Q: What does r²SCAN+rVV10 give for a Hf atom (in ClHHfO; bonded to O and Cl, and to 3 O of the surface) of the adsorbed product of the step (O)2HfCl2* + H2O → (O)2HfCl(OH)* + HCl (earlier: HfCl4 binds at O-H and loses Cl as HCl, then the grafted group loses Cl as HCl to another O-H) on amorphous SiO2 with 4.1 OH per nm² (coverage 0.69 per nm²) (remark: one small patch, and a learned potential made the glass; the surface is metastable, as it has a lower form; the product may have lower forms)?
A: The bond length d(Hf-O) is 1.90 Å, the bond length d(Hf-Cl) is 2.47 Å, the shortest Hf–O bond length to the surface is 1.92 Å, the longest Hf–O(surf) bond length is 2.41 Å and the z coordinate relative to the highest non-hydrogen atom of the slab without adsorbate is 0.6 Å.